Compound & Space group & Case & Method & Remark & Result & experimental value \\
\hline
MgV2O6 & C2/m & neutral vanadium vacancy, 27 atoms/cell & PBEsol & - & mean outward shift of the defect site's first shell of neighbours -0.047 Å; largest shift of a host atom 0.847 Å & - \\
Pb2BiSb3O6S6 & P1 & - & PBEsol & - & formation energy -0.69 eV per atom & - \\
GaCl3 & C2/m & - & PBE+D3(BJ) & - & formation energy -1.19 eV per atom & GaCl3 (phase not stated): formation enthalpy -125.4 kcal/mol (298 K) \\
AlCu & R-3m & (11-20) slab, 5.6 Å thick layer & vdW-DF & - & work function 3.96 eV & - \\
Fe4Co & R-3m & (10-11) slab, 6.2 Å thick layer & PBE & doubtful: it includes the strain energy of another functional's geometry & surface energy 3.57 J/m² & - \\
C40 TaSi2 & P6222 & (0001) surface, 10.9 Å film & PET-MAD-S 1.6 (machine-learned potential) & - & surface energy 2.25 J/m² & - \\
Si4Ge3C & P-43m & neutral Ge vacancy, 32-atom supercell, referenced to the pure elements & AM05 & doubtful: it includes the strain energy of another functional's geometry & formation energy 2.31 eV & - \\
α-Hf & - & - & SCAN & - & density of states within about 0.4 eV of the Fermi level 0.811 states/eV per atom & - \\
ScS & - & (001) film, about 8 Å thick, with Y for the outermost Sc & PBEsol & - & work function 2.50 eV & - \\
CuAu-I ordered In0.5Ga0.5As & P-4m2 & neutral As vacancy, 32 atoms/cell & PBE & - & mean outward shift of the defect site's first shell of neighbours -0.122 Å; largest shift of a host atom 0.566 Å & - \\
ordered Sc0.25In0.25Al0.125Ga0.375N & C2/m & - & PBEsol & - & volume 10.5 Å³ per atom & - \\
VSnS4 & P2/m & sheet, 1 layer & PBE+D3(BJ) & - & magnetic moment 0.13 μB per atom & - \\